DFT results

α-NiS(101̄0) slab, 11.8 Å slab; GGA-PBEsol; density of electronic states g(E) within roughly 0.2 eV on either side of the Fermi level: 0.690 states/eV per atom
InTe in R3m, 2D form, 1-layer slab; PBEsol+D3(BJ); ionization potential (IP): 5.43 eV
Ga₃As₂Sb in C2; PET-OMAD-S (machine-learned potential); cell volume per atom: 24.5 A^3/atom
ordered LiTa₀.₅Nb₀.₅O₃ in R3, W replacing Nb (W_Nb), site fraction 1/4; r²SCAN (remark: doubtful: it includes the strain energy of another functional's geometry); substitution energy E_sub: 3.36 eV
Cu3PS4 in Pmn21; HSE; calculated energy gap: 2.18 eV
Pt2Bi3Sb in R-3, (0001) surface, 4.0 Å film; GGA-PBEsol; average nearest-neighbor distance ⟨dNN⟩: 2.822 Å; slab thickness between the outermost nuclei: 1.984 Å; minimum distance between any two atoms: 2.796 Å
GaAlSb2 in R3m; GGA-PBEsol; cell volume per atom: 28.8 A^3/atom
La₂CdSi(010) slab in Amm2, 9.1 Å slab; PBE+D3(BJ); density of electronic states g(E) within roughly 0.2 eV on either side of the Fermi level: 1.195 states/eV per atom
Ca₃NSb in Pm3̄m, Te replacing Sb (Te_Sb), site fraction 1/7; PW91 (remark: doubtful: it includes the strain energy of another functional's geometry); substitution energy E_sub: -0.01 eV
RhAsI in P3m1, Se replacing As (Se_As), site fraction 1/9; SevenNet-l3i5 (machine-learned potential) (remark: doubtful: it includes the strain energy of another functional's geometry); substitution energy E_sub: -0.46 eV
Ta₂O₅ in Pbam; revPBE (remark: doubtful: it includes the strain energy of another functional's geometry); E_form: -2.68 eV atom⁻¹ [observed: Ta2O5 (phase not stated): formation enthalpy = -2089.2 kJ/mol]
ordered GaTe₀.₅Se₀.₅ in R3m, 2D form, thickness of 3 layers; r2SCAN+D3(BJ); average nearest-neighbor distance ⟨dNN⟩: 2.497 Å; height difference Δz between the highest and lowest atoms: 21.39 Å; average interlayer spacing: 8.274 Å
ordered Ga₀.₅Al₀.₅As(112̄0) slab in P3m1, 12.0 Å slab; GGA-PBEsol; ionization potential (IP): 5.22 eV
ordered Hf₀.₅Zr₀.₅O₂(010) slab in P2₁/m, 7.2 Å slab; GGA-PBEsol; ionization potential (IP): 5.99 eV
ordered CoGe₀.₂₅Si₀.₇₅ in Amm2; GGA-PBEsol; unit-cell edge length a: 3.405 Å; b lattice parameter: 5.545 Å; lattice constant c: 9.545 Å; density ρ: 7.234 g/cc; average nearest-neighbor distance ⟨dNN⟩: 2.332 Å; mean separation ⟨d⟩ between cobalt and its 6 closest neighbors: 2.360 Å
α-Zr in P63/mmc, (10-10) surface, 8.3 Å film; GGA-PBEsol; work function φ: 4.46 eV [observed: Zr (P63/mmc): work function = 4.05 eV (thermionic)]
Ga2Al2PSb3 in R3m, neutral P vacancy, 32-atom cell; GGA-PBEsol; average outward displacement of the defect's nearest neighbors: -0.218 Å; maximum host-atom displacement: 0.886 Å
ordered Ba₀.₅Sr₀.₅Si₂ in P3̄m1, Ni replacing Si (Ni_Si) (site 1 of 2), site fraction 1/16; r²SCAN; substitution energy E_sub: -0.81 eV
K₂NaAlF₆(110) slab in Fm3̄m, 5.7 Å slab; r2SCAN+D3(BJ)-ATM; E_vac − E_CBM: 1.42 eV
C15 Laves phase CeIr₂, Fe replacing Ir (Fe_Ir), site fraction 1/16; GGA-PBE (remark: doubtful); net magnetic moment of the simulation cell (spin only): 1.856 μB
PdAs₂(001) slab in Pa3̄, 12.2 Å slab; GGA-PBE; surface energy γ: 0.72 J/m2
CoNi₂, thin (0001)-oriented layer, film thickness ~12 Å, {111}-oriented with respect to the parent cubic axes; GGA-PBEsol; work function φ: 5.01 eV
Ga6P5As in C2; GLLB-SC (remark: doubtful); effective mass of electrons: 0.12 m_0
TaSiC₂ in P3m1, In replacing Ta (In_Ta), site fraction 1/9; GGA-PBEsol; density of electronic states g(E) within roughly 0.4 eV on either side of the Fermi level: 0.306 states/eV per atom
VTaO₄(100) slab in Cmmm, 13.1 Å slab; GGA-PBE; magnetic moment per atom: 0.31 μ_B/atom
WMoSi4 in C2/m, (100) surface, 15.7 Å film; GGA-PBEsol; average nearest-neighbor distance ⟨dNN⟩: 2.560 Å; slab thickness between the outermost nuclei: 14.16 Å; minimum distance between any two atoms: 2.511 Å
ordered In₀.₇₅Ga₀.₂₅Sb₀.₂₅P₀.₇₅ in R3m; PET-MAD-S 1.6 (machine-learned potential); E_form: -0.30 eV atom⁻¹
TiVGe₄ in F222; GGA-PBEsol; E_form: -0.38 eV atom⁻¹
Ba₂PtH₆(110) slab in Cmce, 10.9 Å slab; r²SCAN (remark: doubtful: it includes the strain energy of another functional's geometry); surface energy γ: 0.55 J/m2
ordered In₀.₂₅Ga₀.₂₅Al₀.₅N(100) slab in I4̄, 4.5 Å slab; LDA; ionization potential (IP): 4.53 eV
Hg3Sb2S2Cl8 in C2/m; SevenNet-l3i5+D3(BJ) (machine-learned potential); modulus of rigidity (Hill average): 9.39 GPa; Hill Young's modulus EH: 25.11 GPa; max. Γ phonon freq. (computed cell): 332.9 cm⁻¹; polycrystalline Poisson's ratio ν (Hill average): 0.337; polycrystalline longitudinal sound velocity: 2.767 km s⁻¹; S-wave velocity of the polycrystalline material: 1.371 km s⁻¹
wurtzite AlN(112̄0) slab, 7.8 Å slab; HSE06@PBE; calculated smallest valence-to-conduction band gap at the same k-point: 3.951 eV [observed: bulk AlN (adamantine, P63mc): band gap = 6.2 eV (300 K)]